Computed values

We ran r2SCAN on Ca6 Ga5 Mg1 (Cmmm) and found that its avg. Bader charge (Ca) is 1.29 e, its avg. Bader charge (Mg) is 0.13 e and its avg. Bader charge (Ga) is -1.57 e.
We ran r2SCAN shifted to the HSE06 gap+SOC on In1 Po2 Rb1 (I4/mcm) and found that its theoretical absorption onset energy minus bandgap is 0.55 eV, its threshold energy for direct absorption of 10 per micrometer is 1.75 eV, its α at 589 nm (direct transitions only) is 29 per μm and its ideal PCE at 0.5 μm absorber thickness (direct transitions only) is 15.8 %.
When KCaNpCl6 (P-31c) is calculated with r2SCAN+rVV10 shifted to the HSE06 gap, the threshold energy for direct absorption of 1 per micrometer is 4.92 eV, the theoretical absorption onset energy minus bandgap is 1.09 eV, the threshold energy for direct absorption of 10 per micrometer is 5.24 eV, the α at 589 nm (direct transitions only) is 0.00 per μm and the ideal PCE at 0.5 μm absorber thickness (direct transitions only) is 0.0 %.
We ran r2SCAN+rVV10 on Br6 K1 Li1 Re1 (P-31c) and found that its Li quadrupolar coupling constant C_Q (absolute value) is 0.012 MHz, its Li NQR frequency ν_NQR (highest line) is 0.006 MHz, its V_zz at the Re nucleus is -0.30 ×10²¹ V/m², its Re quadrupolar asymmetry parameter η_Q is 0.06, its Re quadrupolar coupling constant C_Q (absolute value) is 13.9 MHz and its Re NQR frequency ν_NQR (highest line) is 4.17 MHz.